Simulation summary

With PBE, we obtain for orthorhombic ordered Zr0.25Ti0.75N in Cmmm, orthorhombic a formation energy of -1.67 eV atom⁻¹. Measurements on HfC (Fm-3m) find a formation enthalpy of -55 kcal/mol (cubic face-centered). Calculations on rock-salt hafnium monocarbide in Fm-3m, cubic with PBE yield a formation energy of -0.99 eV atom⁻¹. Calculations on YMnF6 in P42/mcm with PBE+U yield a formation energy of -3.56 eV atom⁻¹. With PBE, we obtain for cubic ordered Mo0.5W0.5Co2 in F-43m, cubic (remark: doubtful: it includes the strain energy of another functional's geometry) a formation energy of 0.05 eV atom⁻¹. With optB88-vdW, we obtain for Ag3SBr in Fmm2 (remark: doubtful: it includes the strain energy of another functional's geometry) a formation energy of -0.25 eV atom⁻¹. Calculations on hexagonal FeCo2Pt in P-6m2, hexagonal with PET-OMat-S (machine-learned potential) yield a formation energy of 0.02 eV atom⁻¹. Calculations on orthorhombic Nb3V2CN4 in Amm2, orthorhombic with MS2 (remark: doubtful: it includes the strain energy of another functional's geometry) yield a formation energy of -1.00 eV atom⁻¹. Calculations on ZnSnO2 in P4mm with vdW-DF-cx yield a formation energy of -1.33 eV atom⁻¹. With PBEsol, we obtain for trigonal SnSi5 in P3m1, trigonal a formation energy of 0.10 eV atom⁻¹. Calculations on monoclinic Pb3Si5 in Cm, monoclinic with PET-MAD-S 1.6 (machine-learned potential) yield a formation energy of 0.32 eV atom⁻¹. Calculations on tetragonal HfWO5 in I4mm, tetragonal with PBEsol yield a formation energy of -2.57 eV atom⁻¹. Calculations on orthorhombic TiWO5 in Amm2, orthorhombic with PBEsol yield a formation energy of -2.51 eV atom⁻¹. Calculations on KVSiO4 in P63 with PBE+U yield a formation energy of -2.75 eV atom⁻¹. Calculations on FeCoPdNi in Pmmm with PET-OMat-S (machine-learned potential) yield a formation energy of -0.03 eV atom⁻¹. Calculations on orthorhombic titanium orthosilicate (TiSiO4) in Cmmm, orthorhombic with r2SCAN yield a formation energy of -3.08 eV atom⁻¹. Calculations on Fe2CoPtB2 in Fmm2 with r2SCAN (remark: doubtful: it includes the strain energy of another functional's geometry) yield a formation energy of -0.11 eV atom⁻¹. With MACE-MPA-0 (machine-learned potential), we obtain for orthorhombic Li2TaNbS6 in Pmc21, orthorhombic a formation energy of -1.03 eV atom⁻¹. Calculations on HfZrTi2Se8 in Pm with SCAN (remark: doubtful: it includes the strain energy of another functional's geometry) yield a formation energy of -1.25 eV atom⁻¹. With SevenNet-l3i5 (machine-learned potential), we obtain for tetragonal lead(IV) sulfide (PbS2) in I4/mcm, tetragonal a formation energy of -0.30 eV atom⁻¹. Calculations on a 2D slab of AsTeCl with PBEsol yield a formation energy of -0.20 eV atom⁻¹. With PET-OMAD-S (machine-learned potential), we obtain for tetragonal ordered In0.5Ga0.5 in I-4m2, tetragonal a formation energy of 0.10 eV atom⁻¹. With PW91, we obtain for tetragonal ordered Ga0.25Al0.75S in I-42m, tetragonal (remark: doubtful: it includes the strain energy of another functional's geometry) a formation energy of -0.48 eV atom⁻¹. Calculations on InSbSe3 in R3m with PBE+D3(BJ) yield a formation energy of -0.39 eV atom⁻¹. With revPBE+D3(BJ), we obtain for antiperovskite Ca3PbO in Pm-3m, cubic a formation energy of -1.65 eV atom⁻¹.